Simulation summary

PBEsol ΔSCF on r2SCAN+rVV10 geometries gives a surface Mo atom (bonded to 2 O and 10 Mo, and to F of the adsorbate; 1.1 Å below the adsorbate-free surface's top heavy atom) beside reacted SiF4 (split into F3Si (on O) and F (on Mo)) on Mo(110) slab with a p(2×1) array of O adatoms in threefold-coordinated hollows (½ monolayer) (adsorbed at a surface density of 0.89 × 10¹⁴ per cm²) (remark: its lab check passed, but had no case like this; other products may be lower) a core-level Mo 3d5/2 binding energy (from the Fermi level, calibrated to one measured line) of 228.31 eV and a core-level Mo 3d5/2 binding-energy shift (relative to the substrate's own line) of 0.41 eV. LDA on r2SCAN geometries gives the twin lamella three spacings thick on (111) in AlN (F-43m) (both faces together) a step in an electron's potential energy across the fault (going towards the cation face) of 0.485 eV. r2SCAN+rVV10 predicts that one Xe atom in SiO2 (amorphous) (site of lowest insertion energy in one supercell, nearest atom of the unperturbed glass 3.06 Å from its center, tightest contact Xe–O 3.18 Å, thermal motion neglected) (remark: a learned potential made the glass) has a Bader charge of Xe of 0.04 e, a largest displacement of an atom of the glass of 0.15 Å and a strain energy of the glass of 0.05 eV. optB88-vdW//rev-vdW-DF2 gives the reaction Rh(CO)* → Rh* + CO* on Rh(111) precovered with 9.9 AlCl per nm² (1.01 nm² of surface per periodic cell) (remark: the same calculation in rev-vdW-DF2 missed its lab check on clean surfaces' barriers) an energy of the transition state less that on the clean surface, both relative to the gas of 1.06 eV. transition-state theory with Eckart tunneling on PBE0-D3(BJ)//ωB97X-D3(BJ) predicts that the gas-phase ligand exchange Cu(acac)2 + Zn(C2H5)2 → Cu(C2H5)(acac) + Zn(C2H5)(acac) (acac: acetylacetonate) (remark: not checked against measurements; overstated, as the saddle lies below the reactants) has a log10 of the rate constant in cm³ molecule⁻¹ s⁻¹ (100 °C, high-pressure limit) of -14.0, a log10 of the rate constant in cm³ molecule⁻¹ s⁻¹ (200 °C, high-pressure limit) of -14.5, a log10 of the rate constant in cm³ molecule⁻¹ s⁻¹ (300 °C, high-pressure limit) of -14.7 and a log10 of the rate constant in cm³ molecule⁻¹ s⁻¹ (400 °C, high-pressure limit) of -14.9. ωB97M-V/SMD//B3LYP-D4 with no outer waters gives the aqueous conversion of [NbO(OH)2(H2O)3]⁺ (distorted octahedral, singlet) to [NbO(OH)2(H2O)2]⁺ (trigonal bipyramidal, singlet) (balanced by liquid water) (remark: not checked against measurements) a standard Gibbs energy change at 25 °C of 20.6 kJ/mol. r2SCAN+rVV10 predicts that NH3 adsorbed on hydroxylated α-Al2O3(0001) with 15.3 × 10¹⁴ bridging OH per cm² (adsorbed as the whole molecule, 0.73 per square nanometre) (remark: not checked against measurements) has an adsorption energy (negative if bound) of -0.54 eV. r2SCAN+rVV10 gives perovskite-type CaTiO3 co-doped on the Ti sublattice with 1 Al and 1 Ta per 8 formula units (lowest-energy configuration found, relaxed to zero stress, space group P-1) (remark: not checked against measurements) a share of O in the valence band edge of 0.95, a share of Ti in the conduction band edge of 0.83 and a share of Ta in the conduction band edge of 0.11.